Calculated properties

- bixbyite diindium trioxide, interstitial copper diffusion, path: the lowest for long-range travel, charge +1: PBEsol (remark: not checked against measurements) migration energy barrier 0.36 eV, pressure derivative of the migration barrier, dE_m/dP -0.6 Å^3, dE_m/dε for in-plane biaxial strain, (001) plane (ε > 0 in tension, min. over orientations) -3 meV/%, biaxial strain sensitivity of the activation energy for migration, (001) plane, tension positive, signed maximum over orientations 21 meV/%, lower limit over orientations of the slope of hopping barrier versus tensile strain, uniaxial loading along [110] -19 meV/%, highest change in migration barrier per unit tensile strain over all orientations, uniaxial stress along [110] 33 meV/%
- hydroxylated α-Al2O3(0001), with 15.3 bridging OH per nm², ordered monolayer of the aminosilane C22H49NSi (O-H* + R-SiMe2(NMe2) → O-SiMe2R* + HNMe2, R = octadecyl), 3.41 molecules per nm², 2 per cell: BEEF-vdW on rev-vdW-DF2 geometries (remark: not checked against measurements) grafting energy per molecule from the vapour onto the ungrafted surface (favourable when negative) -0.03 eV
- amorphous phase of In-Ga-Zn-O with 4:2:3 cation stoichiometry, Zn atom (bonded to 4 O; to 5 O without the defect; 3.46 Å from the defect) at an O vacancy holding two H (charge +2; as one H on metal and a hydroxyl; the missing O was bonded to 1 In, 1 Ga and 2 Zn; nearest metals Ga at 1.8 Å, Zn at 2.1 Å, In at 2.5 Å, Zn at 2.9 Å and Zn at 3.5 Å): LAK on r²SCAN geometries (remark: such values missed their lab check; a learned potential made the glass) C_Q(⁶⁷Zn) 11.6 MHz
- dizirconium silicide (I4/mcm, tetragonal), hop of a host Zr atom into an adjacent Zr vacancy, 2.96 Å jump with fractional vector -0.32, -0.32, 0: r2SCAN (remark: not checked against measurements; not relaxed in its magnetic state) migration energy Em 0.80 eV
- amorphous SiO₂ with 4.1×10¹⁴ OH/cm², reaction [C2H2N3]* + Mo(CO)6 → [C2H2N3]Mo(CO)5* + CO at a full inhibitor layer of 1,2,4-triazole (bound by triazole + OH* → C2H2N3* + H2O; 3.4 per nm²), less one molecule per cell,, 1.45 nm² cell: r²SCAN+rVV10 (remark: not checked against measurements; from a constrained structure, not a true saddle; one patch of a glass that a learned potential made; the slab has a lower form) ΔETS (vs. separated reactants) 0.71 eV, transition-state energy relative to the adsorbed state 1.40 eV
- Li₂PdSb (F-43m, cubic), r2SCAN structure: r²SCAN + SOC resistivity–mean free path product, constant-λ approximation 12.0 ×10⁻¹⁶ Ω m²
- AlCl₃ adsorbed on AlN(0001) with 3/4 ML F (three F per four top Al atoms), coverage 1.00 per nm², intact: r²SCAN+rVV10 (remark: partly dissociated, with a bond stretched by over 18%; the slab has an unscreened polarization field; at best metastable, as a reacted form is lower in r2SCAN+rVV10; a bond of the surface opens) surface distortion energy 2.00 eV, adsorbate deformation energy 2.39 eV, interaction term of the adsorption energy, with adsorbate and surface in their deformed geometries -8.18 eV, ΔEc,nl on adsorption (nonlocal dispersion term) -0.40 eV, change in zero-point energy upon adsorption 0.05 eV, highest harmonic vibrational frequency of the adsorbate 700 cm⁻¹
- Si₃N₄ (amorphous, 4.3 NH₂ + 4.3 NH per nm²), Si atom (in C3H9Si; bonded to 3 C, and to N of the surface) of the adsorbed product of the step N-H* + SiMe3(NMe2) → N-SiMe3* + HNMe2, coverage 0.86 per nm²: r²SCAN on r²SCAN+rVV10 geometries (remark: one small patch, and a learned potential made the glass; the surface is metastable, as it has a lower form; the product may have lower forms) ground-state Bader charge of Si 2.88 e, Bader atomic charge q(Si) in the core-hole final state, hole charge counted 2.23 e, Bader electrons gained by the adsorbate upon core-hole creation (overestimates the charge transfer) 0.30
- diamond cubic elemental silicon, arsenic–vacancy pair (E center) (V_{Si}–As_{Si}), charge 0, spin 1/2, about Cs symmetry, nucleus: Si with 3 Si at 2.36 to 2.49 Å, 3.66 Å from the atom with the most spin, mean of 2 alike: PBEsol on HSE06 geometries (remark: the isotropic part lacks core polarization) ²⁹Si isotropic hyperfine coupling constant -32.4 MHz, axial component b of the ²⁹Si hyperfine tensor (A∥ = a + 2b) -2.08 MHz
- Cl/TiSi(210) (atomic adlayer, Si-terminated substrate, b < c < a), 0.97 nm² cell: rev-vdW-DF2 (remark: not checked against measurements; at best metastable in rev-vdW-DF2; may be far too high, as forms that rebuild the surface were set aside) average formation energy per adsorbed species at 13.3 per square nanometre, relative to Cl₂ in the gas phase -1.33 eV
- tantalum disilicide (P6₂22, hexagonal), off-center F on the Si site: RPBE + defect scattering theory (remark: not checked against measurements) Δρ0,avg/c in the dilute limit 52.0 μΩ cm per at.%
- amorphous phase of In-Ga-Zn-O with 1:4:1 cation stoichiometry, In atom (neighbours O at 2.09, 2.13, 2.15, 2.20 and 2.28 Å; nearest metal Zn at 3.10 Å; 7.05 Å from the defect) at an O vacancy holding one H (charge 0; as H on metal; the missing O was bonded to 1 In and 3 Ga; nearest metals Ga at 1.8 Å, Ga at 2.0 Å, Ga at 2.4 Å, In at 2.5 Å and Ga at 3.3 Å): HSE06 on r²SCAN geometries (remark: a learned potential made the glass; this form is never the stable one in HSE06) atomic s spin population ρs in the PAW sphere 0.005 electrons, p-orbital spin population in the atom's PAW sphere 0.003 electrons, atomic d spin population ρd within the PAW radius 0.000 electrons